Simulation summary

formula & symmetry & system & theory & remark & result \\
\hline
barium platinum arsenide BaPt₂As₂ & I4/mmm & (100) facet, 8.9 Å thick film & LDA & doubtful: it includes the strain energy of another functional's geometry & surface energy 1.18 J/m² \\
Pb5Sn3SSe7 & Pm & neutral Pb-on-Se antisite (site 1 of 7), 32-atom cell & r2SCAN & - & mean outward shift of the defect site's first shell of neighbours 0.032 Å; largest shift of a host atom 0.182 Å \\
Ti3Ga2N & P4132 & - & optB88-vdW & - & density of states within about 0.4 eV of the Fermi level 0.721 states/eV per atom \\
A15 Mo3Si & Pm-3n & Ca substituting for Mo, 1 in 24 & r2SCAN+D3(BJ)-ATM & - & density of states within about 0.4 eV of the Fermi level 0.461 states/eV per atom \\